DFT results

an adatom of Al on free-standing monolayer 1T-SnS2; r2SCAN+rVV10 + spin-orbit coupling (remark: a shallow level, mostly set by the cell's size; depends on the cell's size; the adatom has sunk in, nearly as a split interstitial; the same atoms are lower as another defect; such values missed their lab check); donor level (+/0) above Ev: 1.53 eV; donor level (+/0) below Ec: 0.42 eV; (+1/0) transition level referenced to vacuum: -5.58 eV
Sb2Te3, recoiling Sb atom, quintuple-layer tetradymite, 6 bonded Te, 140 atoms at 0 K with the r2SCAN+rVV10 lattice, PKA direction roughly 3° from [10-10], 42° from pointing at a bonded neighbour, its line passing 2.1 Å from the Te atom 2.4 Å ahead, a single 9.95 eV recoil event; r²SCAN (remark: not checked against measurements); trajectory's peak potential energy above that of the defect-free crystal: 7.41 eV
wurtzite GaN (space group P6_3mc, hexagonal), substitutional sulfur on the nitrogen site complexed with substitutional lithium on the gallium site (SN–LiGa), charge -1, atom: Ga with 3 N at 1.92 to 1.93 Å and 1 S at 2.22 Å, 2.2 Å from the defect; PBEsol ΔSCF on r2SCAN geometries (remark: such values missed their lab check, which had only other elements); Ga 2p XPS chemical shift relative to the defect-free host: -0.08 eV
RhSi (space group Pnma, orthorhombic), free-standing 1.91 nm thick (001) film, 24 atomic planes, both surfaces ending in Si 0.93 Å above the adjacent Rh plane as cut; r²SCAN; DOS at EF: 0.259 states/(eV atom)
4H-CSi, substitutional sulfur on the carbon site complexed with substitutional magnesium on the silicon site (SC–MgSi), 4H polytype, charge +1, C3v symmetry, local vibrational mode: the 2nd highest of 2, mostly of atoms other than the defect's Mg, in a phonon gap; r²SCAN (remark: its lab check passed, but had no case like this; a nearby empty level may soften the modes too much); harmonic wavenumber shift on replacing ¹²C with ¹³C at a neighboring site 2.07 Å from the defect Mg atom: -12.7 cm^-1
Ru (space group P6_3/mmc, hexagonal), ordered alloy with Te on 1 of 16 Ru sites, P-6m2 Ru15Te cell, zero net charge, [0001] tensile loading, transverse and shear stresses relaxed; RPBE; true tensile stress σ at ε = 12.5%: 29.3 GPa; true tensile stress σ at ε = 15%: 27.7 GPa
P-4m2 phase of GaAlAs2 with sulfur substituted for 1.56% of its arsenic atoms (3.4×10²⁰ dopants per cm³), ordered alloy supercell, periodic charge-neutral doping, pristine r2SCAN lattice constants, SOC not included; TASK on r2SCAN geometries (remark: not checked against measurements); number of delocalised electrons contributed per dopant: 1
AlP (space group F-43m, cubic), [110] tensile deformation with full transverse and shear relaxation; RPBE (remark: not checked against measurements); engineering tensile strain at peak stress: 25 %